Computed values

Y3Ni4Zn2 in C2/m by DFT-r2SCAN -> density ρ 6.839 g cm⁻³, mean distance to the closest neighbouring atom 2.551 Å, lattice parameter along the a axis 8.168 Å, cell parameter along the b axis 4.623 Å, unit cell dimension c 8.227 Å, lattice angle β of the conventional cell 98.76 deg
Ta5S8 in C2/m, under 1.5 GPa by r2SCAN+D3(BJ) -> electronic density of states near the Fermi level (within about 0.4 eV) 0.310 states/eV per atom
NaAg3TiTe4 in P-43m by DFT-PBEsol -> volume 30.4 Å³/atom
C4H5NO4Se in P-1, +1.6% uniaxial strain along [010] by HSE06+D3(BJ) -> calculated energy band gap 4.74 eV
Li3N in P6/mmm, (0001) plane strained biaxially by -1% by r2SCAN+D4 -> calculated minimum direct band gap 1.731 eV
Zr4PdPt3Ge4 in Pm by DFT-PBEsol -> volume 16.8 Å³/atom
LiP3O8 in C2/m by DFT-r2SCAN -> density ρ 2.844 g cm⁻³, mean distance to the closest neighbouring atom 1.558 Å, lattice parameter along the a axis 7.545 Å, cell parameter along the b axis 4.861 Å, unit cell dimension c 7.313 Å, lattice angle β of the conventional cell 97.26 deg
CSe2 in P-3m1 by DFT-r2SCAN -> calculated energy band gap 0.00 eV
WAu2 in P6/mmm by DFT-PBEsol -> C13 118.4 GPa, C33 547.1 GPa, C44 35.48 GPa, Poisson's ratio (Voigt–Reuss–Hill average) 0.371, longitudinal sound velocity vl (polycrystalline) 4.106 km/s, transverse acoustic velocity vT in polycrystalline form 1.859 km/s
Sc2S2Se in Immm, +4.5% shear strain between [001] and [100] by WC -> average electron effective mass 0.46 m_e
Cd3MgS2Te2 in Pmm2, +1.6% biaxial strain in the (100) plane by MN15-L -> average electron effective mass 0.15 m_e
NaLiZnTe2 in P3m1, (0001) biaxial strain, ε∥ = +3%, ε⊥ = 0 by DFT-PBEsol -> calculated energy band gap 0.71 eV